A neutral Al-on-Pt antisite defect (AlPt) in TiPtCuAl in F-43m (32 atoms/cell) was studied in DFT-PBEsol, where its density of states within about 0.4 eV of the Fermi level equals 0.450 states/eV per atom.